Simulation summary

- MgYAu4Al2 (No. 166), neutral missing Al atom, pure-element reservoirs, 32-atom supercell: HSE06 hybrid DFT (remark: doubtful: it includes the strain energy of another functional's geometry) formation energy 1.4 eV
- YPdAl5 (P4/mmm), neutral Al vacancy (12-fold site), 28-atom cell, from the pure elements: DFT (PBEsol) formation energy 1.6 eV
- Mg12InSn3 (No. 123), neutral antisite Sn on the Mg sublattice (site 3 of 5), pure-element reservoirs, 32-atom supercell: r2SCAN meta-GGA formation energy 0.4 eV
- In3AlAs4 (No. 8), neutral missing In atom (site 2 of 6), pure-element reservoirs, 48-atom supercell: DFT (PBEsol) (remark: doubtful: it relaxed to a cell whose proportions differ from the given one's by over 8%) formation energy 3.2 eV
- Ca2PtAuN (No. 123), neutral missing Pt atom, pure-element reservoirs, 30-atom supercell: r2SCAN meta-GGA formation energy 1.9 eV
- CsLiI2 (No. 129), neutral missing Li atom, pure-element reservoirs, 64-atom supercell: HSE06 hybrid DFT (remark: doubtful: it includes the strain energy of another functional's geometry) formation energy 3.6 eV
- YSc2N (R-3m), neutral Y-on-Sc antisite, 36-atom cell, from the pure elements: HSE06 hybrid DFT (remark: doubtful: it includes the strain energy of another functional's geometry) formation energy 0.4 eV
- La5AgSn2 (No. 139), neutral antisite La on the Ag sublattice, pure-element reservoirs, 32-atom supercell: DFT (PBEsol) formation energy -0.5 eV